First-principles data

LaRuSn (Pnma) was studied in DFT (r2SCAN), where its interband imaginary permittivity ε″ at 0.5 eV equals 34, its interband imaginary permittivity ε″ at 0.75 eV equals 24, its interband imaginary permittivity ε″ at 1 eV equals 22, its interband imaginary permittivity ε″ at 1.25 eV equals 23, its interband imaginary permittivity ε″ at 1.5 eV equals 22 and its interband imaginary permittivity ε″ at 2 eV equals 14. Within DFT (r2SCAN), BaPt2Al9 (I41/amd) is found to have an interband imaginary permittivity ε″ at 0.5 eV of 111, an interband imaginary permittivity ε″ at 0.75 eV of 59, an interband imaginary permittivity ε″ at 1 eV of 48, an interband imaginary permittivity ε″ at 1.25 eV of 43, an interband imaginary permittivity ε″ at 1.5 eV of 34 and an interband imaginary permittivity ε″ at 2 eV of 25. SrAgAu2Al (I-4m2) was studied in DFT (r2SCAN), where its interband imaginary permittivity ε″ at 0.5 eV equals 44, its interband imaginary permittivity ε″ at 0.75 eV equals 44, its interband imaginary permittivity ε″ at 1 eV equals 40, its interband imaginary permittivity ε″ at 1.25 eV equals 24, its interband imaginary permittivity ε″ at 1.5 eV equals 20 and its interband imaginary permittivity ε″ at 2 eV equals 12. La5Zn2Ga5 (C2/m) was studied in DFT (r2SCAN), where its interband imaginary permittivity ε″ at 3 eV equals 11 and its interband imaginary permittivity ε″ at 5 eV equals 7.7. TlMo₃Se₃ (P6₃/m) was studied in r2SCAN+rVV10, where its interband imaginary permittivity ε″ at 0.5 eV equals 0.01, its interband imaginary permittivity ε″ at 0.75 eV equals 0.03, its interband imaginary permittivity ε″ at 1 eV equals 0.62, its interband imaginary permittivity ε″ at 1.25 eV equals 0.77, its interband imaginary permittivity ε″ at 1.5 eV equals 4.0 and its interband imaginary permittivity ε″ at 2 eV equals 5.0. Within r2SCAN+rVV10, Tl₅TaSe₆ (C2/m) is found to have an interband imaginary permittivity ε″ at 0.5 eV of 39, an interband imaginary permittivity ε″ at 0.75 eV of 14, an interband imaginary permittivity ε″ at 1 eV of 7.9, an interband imaginary permittivity ε″ at 1.25 eV of 6.9, an interband imaginary permittivity ε″ at 1.5 eV of 8.3 and an interband imaginary permittivity ε″ at 2 eV of 12. ScZrPd (Cmcm) was studied in DFT (r2SCAN), where its interband imaginary permittivity ε″ at 0.5 eV equals 76, its interband imaginary permittivity ε″ at 0.75 eV equals 70, its interband imaginary permittivity ε″ at 1 eV equals 50, its interband imaginary permittivity ε″ at 1.25 eV equals 36, its interband imaginary permittivity ε″ at 1.5 eV equals 27 and its interband imaginary permittivity ε″ at 2 eV equals 21. CaSc₂Pd₄Zn (R3̄m) was studied in DFT (r2SCAN), where its interband imaginary permittivity ε″ at 0.5 eV equals 124, its interband imaginary permittivity ε″ at 0.75 eV equals 45, its interband imaginary permittivity ε″ at 1 eV equals 22, its interband imaginary permittivity ε″ at 1.25 eV equals 10, its interband imaginary permittivity ε″ at 1.5 eV equals 6.3 and its interband imaginary permittivity ε″ at 2 eV equals 7.4. Ti₂NiPdAu₂Al₂ (P4̄m2) was studied in DFT (r2SCAN), where its interband imaginary permittivity ε″ at 0.5 eV equals 30, its interband imaginary permittivity ε″ at 0.75 eV equals 38, its interband imaginary permittivity ε″ at 1 eV equals 31, its interband imaginary permittivity ε″ at 1.25 eV equals 19, its interband imaginary permittivity ε″ at 1.5 eV equals 14 and its interband imaginary permittivity ε″ at 2 eV equals 13. HfZnGe (I4/mmm) was studied in DFT (r2SCAN), where its interband imaginary permittivity ε″ at 3 eV equals 18 and its interband imaginary permittivity ε″ at 5 eV equals 14. Ba3Zn3Si2 (Cmcm) was studied in DFT (r2SCAN), where its interband imaginary permittivity ε″ at 3 eV equals 10 and its interband imaginary permittivity ε″ at 5 eV equals 6.3. Y₅AsSe₄ (Immm) was studied in DFT (r2SCAN), where its interband imaginary permittivity ε″ at 0.5 eV equals 5.4, its interband imaginary permittivity ε″ at 0.75 eV equals 1.7, its interband imaginary permittivity ε″ at 1 eV equals 1.1, its interband imaginary permittivity ε″ at 1.25 eV equals 1.1, its interband imaginary permittivity ε″ at 1.5 eV equals 1.2 and its interband imaginary permittivity ε″ at 2 eV equals 1.2. Within DFT (r2SCAN), SrAu2InGa (I-4m2) is found to have an interband imaginary permittivity ε″ at 0.5 eV of 49, an interband imaginary permittivity ε″ at 0.75 eV of 27, an interband imaginary permittivity ε″ at 1 eV of 20, an interband imaginary permittivity ε″ at 1.25 eV of 29, an interband imaginary permittivity ε″ at 1.5 eV of 24 and an interband imaginary permittivity ε″ at 2 eV of 15. GaAlSn (F-43m) was studied in DFT (r2SCAN), where its interband imaginary permittivity ε″ at 3 eV equals 7.7 and its interband imaginary permittivity ε″ at 5 eV equals 3.5. Zr₄RuRh₃ (I4/mmm) was studied in DFT (r2SCAN), where its interband imaginary permittivity ε″ at 0.5 eV equals 71, its interband imaginary permittivity ε″ at 0.75 eV equals 38, its interband imaginary permittivity ε″ at 1 eV equals 24, its interband imaginary permittivity ε″ at 1.25 eV equals 19, its interband imaginary permittivity ε″ at 1.5 eV equals 17 and its interband imaginary permittivity ε″ at 2 eV equals 14. Within DFT (r2SCAN), ZnSc₄Se₃ (Cmmm) is found to have an interband imaginary permittivity ε″ at 0.5 eV of 50, an interband imaginary permittivity ε″ at 0.75 eV of 29, an interband imaginary permittivity ε″ at 1 eV of 24, an interband imaginary permittivity ε″ at 1.25 eV of 18, an interband imaginary permittivity ε″ at 1.5 eV of 15 and an interband imaginary permittivity ε″ at 2 eV of 9.9.